Crystal	Space group	System	Theory	Remark	Electron effective mass [electron masses]
Y6ScInN8	P2/m	-	r2SCAN+rVV10	-	0.27
monoclinic ordered Bi2S1.5Te1.5	Cm, #8	+1.5% isotropic strain within the (0001) plane	r2SCAN+D3(BJ)	-	0.25
monoclinic CuAsO4	C2/m, #12	-	rev-vdW-DF2	doubtful	6.73
triclinic KGaBr6	P1, #1	-3% [001] uniaxial strain, lateral dimensions fixed	LDA	doubtful: the k-points may have missed a band edge, or a crossing of bands	2.26